DFT results

- InAlSe2 (space group #140): SG4 formation energy -0.63 eV/atom